Computed values

At the r²SCAN level, Y₂AgGa₉ (P4/mmm) shows an Y 4d PDOS at EF (states/eV/Y atom) of 0.34, an Ag 4d PDOS at EF (states/eV/Ag atom) of 0.051, a Ga 4s PDOS at EF (states/eV/Ga atom) of 0.074 and a Ga 4p PDOS at EF (states/eV/Ga atom) of 0.18.

According to r2SCAN+rVV10, C11H6N2O (P21/c) has a ΔHf of 0.2 eV/atom.

At the r²SCAN level, Ni₂PtAl (P4/mmm) shows a ΔHf of -0.6 eV/atom.

At the r2SCAN+rVV10 level, CsAsH₂ (Pmmn) shows a mh* along b of 0.36 m_0, an a-axis hole effective mass of 1.1 m_0 and a hole eff. mass (c direction) of 2.2 m_0.